First-principles data

formula & case & functional & result \\
\hline
the fourth transition state in the aqueous cleavage of the Si-N bond of Si(NH2)F2-N(SiH3)2 (a cluster model of silicon nitride) by HF with H3O⁺ & 3 further explicit waters, etchant at 1 mol/L, its parts already together, associative path; at this point: H transfer & ωB97M-V/SMD//B3LYP-D4 & Wiberg bond index (WBI) for the Si-N bond to the departing group 0.43; IAO partial charge of the central Si 1.91 e; intrinsic atomic orbital (IAO) charge of the departing nitrogen -1.10 e \\
second intermediate in the aqueous cleavage of the Si-N bond of Si(NH2)3-NHSi(NH2)3 (a cluster model of silicon nitride) by acid hydrolysis with H3O⁺ & 3 further explicit waters, etchant at 1 mol/L, associative path; at this point: adduct & ωB97M-V/SMD//B3LYP-D4 & Wiberg bond index (WBI) for the Si-N bond to the departing group 0.70; IAO partial charge of the central Si 1.73 e; intrinsic atomic orbital (IAO) charge of the departing nitrogen -1.18 e; Wiberg index of the Si–O bond just formed 0.60 \\
intermediate in the aqueous cleavage of the Si-N bond of Si(OH)3-NH2 (a cluster model of silicon nitride) by acid hydrolysis with H3O⁺ & no further explicit waters, etchant at 1 mol/L, associative path; at this point: adduct & ωB97M-V/SMD//B3LYP-D4 & Wiberg bond index (WBI) for the Si-N bond to the departing group 0.49; IAO partial charge of the central Si 1.90 e; intrinsic atomic orbital (IAO) charge of the departing nitrogen -0.77 e \\
second reaction intermediate for cleavage of the Si–N bond in SiF$_{3}$-NHSiH$_{3}$ (silicon nitride cluster model) by HF$_{2}$⁻ in aqueous solution & 3 further explicit waters, etchant at 1 mol/L, associative path; at this point: adduct & ωB97M-V/SMD//B3LYP-D4 & Wiberg bond index (WBI) for the Si-N bond to the departing group 0.58; IAO partial charge of the central Si 2.04 e; intrinsic atomic orbital (IAO) charge of the departing nitrogen -1.01 e \\